Calculated properties

| Crystal | Functional | Transition-state C–C bond length for the bond being broken [Å] | Modulus of the imaginary harmonic frequency of the transition structure on a rigid slab [cm⁻¹] | Transition-state net Bader charge of the adsorbate [e] | ZPVE correction to the forward barrier height [eV] |
|---|---|---|---|---|---|
| splitting of surface-bound CCCC into 2 surface-bound C2 fragments on aluminum-terminated Al3Ti(110) | rev-vdW-DF2 | 2.07 | 423 | -4.56 | -0.05 |